At the DFT (r2SCAN) level, Sb2(HPO3)3 (P-1) shows an elastic stiffness constant C24 of 10.6 GPa, an elastic stiffness constant C25 of 3.6 GPa, an elastic stiffness constant C26 of -3.3 GPa, an elastic stiffness constant C34 of 2.0 GPa, an elastic stiffness constant C35 of 11.4 GPa and an elastic stiffness constant C36 of -3.5 GPa.